First-principles data

[SCAN] α-Mg2C3(001) slab, 7.4 Å thick layer: electron affinity = 2.45 eV
[WC] WTiO4(001) slab [P21], 15.2 Å thick layer: electron affinity = 5.69 eV
[r2SCAN meta-GGA] MgCdZn3Te5(100) slab [Imm2], 8.8 Å thick layer: electron affinity = 3.33 eV
[r2SCAN meta-GGA] RbLiWO4 [I-4], (100) surface, 11.5 Å film: electron affinity = 1.85 eV
[r2SCAN+D3(BJ)] LuOBr [R-3m], two-dimensional structure, 1L: electron affinity = 3.19 eV
[r2SCAN meta-GGA] Pb5SSe2Te2 [Immm], (001) surface, 11.0 Å film: electron affinity = 3.97 eV
[DFT (PBEsol)] CaO2, (001) slab, ca. 14 Å thick, outermost calcium exchanged for magnesium: electron affinity = 3.48 eV
[rev-vdW-DF2] BiSbTe3 [R3m], two-dimensional structure, 1L: electron affinity = 4.50 eV
[HSE06 hybrid DFT] wurtzite-derived orthorhombic ZnSnN2(010) slab [Pna21], 10.1 Å thick layer: electron affinity = 4.63 eV
[HISS] LaCoN3 [C2/m], (010) surface, 6.0 Å film: electron affinity = 2.16 eV
[EV93] In5As2Sb3 [Cm], (010) surface, 4.5 Å film: electron affinity = 3.19 eV
[r2SCAN meta-GGA] MgGeN2 [P21/c], (001) surface, 8.3 Å film: electron affinity = 3.77 eV
[DFT-LDA] Cs2Ga2As2O, (110) slab, ~8 Å thick, indexed on the ordered crystal's axes, outermost Cs replaced by Tl: electron affinity = 3.55 eV
[PBEsol+U] SrCuCo2F8(010) slab [Cmmm], 10.8 Å thick layer: electron affinity = 5.76 eV
[DFT (PBEsol)] CsBiSTe(11-20) slab [R3m], 10.9 Å thick layer: electron affinity = 2.83 eV
[HSEsol] Ca2SF2, (11-20) slab, ~10 Å thick, indexed on the ordered crystal's axes, outermost Ca replaced by Pb: electron affinity = 2.46 eV
[r2SCAN+D3(BJ)-ATM] Zr2TiO6(100) slab [P42/mnm], 7.1 Å thick layer: electron affinity = 4.66 eV
[r2SCAN meta-GGA] Ga3B2NP4(11-20) slab [R3m], 6.9 Å thick layer: electron affinity = 4.33 eV
[rev-vdW-DF2] Rb2PdBr4Cl2(101) slab [I4/mmm], 5.9 Å thick layer: electron affinity = 5.21 eV
[TM] LaFAt2 [R3m], two-dimensional structure, 3 ML (remark: doubtful: the result may have an error that comes from the set-up or the analysis): electron affinity = 3.54 eV
[DFT-LDA] fluorite CaF2(311) slab, 9.8 Å thick layer: electron affinity = 1.83 eV
[r2SCAN meta-GGA] Rb2TiCl4Br2(100) slab [I4/mmm], 14.3 Å thick layer: electron affinity = 4.92 eV
[DFT-LDA] Cu2CdSiS2Te2(110) slab [Fmm2], 14.4 Å thick layer: electron affinity = 4.40 eV
[DFT (PBEsol)] Tl2ZnSiTe4(100) slab [I-42m], 4.2 Å thick layer: electron affinity = 4.36 eV
[HISS] Hf2N2Se(11-20) slab [P63/mmc], 7.2 Å thick layer: electron affinity = 4.09 eV
[HSE06 hybrid DFT] HgSbAs [P3m1], (11-20) surface, 9.9 Å film: electron affinity = 3.87 eV
[r2SCAN meta-GGA] ordered Cd0.2Hg0.8Te(100) slab [I-4m2], 6.9 Å thick layer: electron affinity = 4.08 eV
[DFT (PBEsol)] BaSiF6(110) slab [Fm-3m], 15.1 Å thick layer: electron affinity = 2.14 eV
[sX-LDA] Cs2AgIrCl6(110) slab [Fm-3m], 10.7 Å thick layer: electron affinity = 5.29 eV
[DFT (PBEsol)] Na2CdSTe [P3m1], (11-20) surface, 4.6 Å film: electron affinity = 2.42 eV
[HSE06 hybrid DFT] RbAuS2(100) slab [Cmcm], 8.5 Å thick layer: electron affinity = 3.54 eV
[HSE06 hybrid DFT] ordered AlP0.5As0.5(110) slab [I-42d], 5.9 Å thick layer: electron affinity = 4.93 eV